Calculated properties

TlO3Cl in R3m, no. 160 by r²SCAN -> a-axis lattice constant 6.049 Å, crystallographic density Dx 5.585 g/cc, nearest-neighbor distance averaged over all atoms 1.795 Å [expt.: a = 6.061, c = 8.149 Å (KBrO3 type), density 5.5 g/cm³ (trigonal)]
Sc2AsSe in R-3m, no. 166 by MACE-MPA-0 (machine-learned potential) -> volume per atom 21 Å3/atom
Ba2SrNa in P4mm by r²SCAN -> density of states within about 0.2 eV of the Fermi energy 1.266 states/eV per atom, mean carrier speed at the Fermi energy 2.231 10⁵ m/s, direction-averaged Drude plasma frequency 2.064 eV, basal-plane Drude plasma energy ħω_p 2.273 eV, ρ0λ averaged over transport directions 37.75 10⁻¹⁶ Ω m², ρ0λ within the basal plane 31.43 10⁻¹⁶ Ω m²
RuHfY4 in P4/mmm, no. 123 by PBEsol -> E_form -0.1 eV atom⁻¹
Cd4HgS3Te2 in R3m by HISS -> electron band mass 0.13 m0
PbSn2Au3 in R32, no. 155 by r²SCAN -> volume per atom 24 Å3/atom
LiYS2 in P-3m1 by HSE06 -> calculated smallest direct gap 3.562 eV
SnSc2P in Cmcm, no. 63 by r²SCAN -> lowest zone-centre optic mode frequency (negative when imaginary) 69.64 cm⁻¹